Simulation summary

We ran DFT-r2SCAN on RbUO2(NO3)3 (rubidium uranyl trinitrate) (space group R-3c, no. 167) and found that its isochoric specific heat at 298 K is 0.480 J/(g K).

We ran r²SCAN+rVV10 on GaGeAsSe (space group P3m1) and found that its isochoric specific heat at 298 K is 0.314 J/(g K).